First-principles data

La2TeS (P6_3/mmc, no. 194) was studied in HSE06, where its density of states within about 0.2 eV of the Fermi level equals 0.251 states/eV per atom, its shear modulus (Hill average) equals 37.32 GPa, its Young's modulus (Hill average) equals 95.12 GPa, its elastic constant C11 equals 102.9 GPa, its elastic constant C12 equals 46.26 GPa and its elastic constant C13 equals 55.14 GPa.
Zr2PtS3Se3 (P3m1, no. 156) was studied in r2SCAN+D3(BJ), where its density equals 5.783 g/cm³, its mean distance to the nearest neighbour equals 2.548 Å, its lattice constant a equals 3.688 Å, its lattice constant c equals 17.32 Å and its mean distance from the Zr site to its 6 nearest neighbours equals 2.618 Å.